Computed values

| crystal | symmetry | system | functional | remark | result |
|---|---|---|---|---|---|
| tetragonal AgCd2Nb | P4/mmm, #123 | - | PET-OMAD-S (machine-learned potential) | without LO-TO splitting | highest-frequency Γ mode without LO–TO splitting 185 cm-1 |
| tetragonal Zn2InZr | P4/mmm, #123 | - | DFT (PBEsol) | without LO-TO splitting | highest-frequency Γ mode without LO–TO splitting 220 cm-1 |
| rhombohedral TaLaBa2O6 | R-3, #148 | (0001) in-plane biaxial strain of -1% | DFT (PBEsol) | - | volume per atom 15.7 Å³ per atom |
| orthorhombic AlGa4P3As2 | Imm2, #44 | - | GW (G₀W₀@r2SCAN) | - | theoretical band gap Eg 1.90 eV |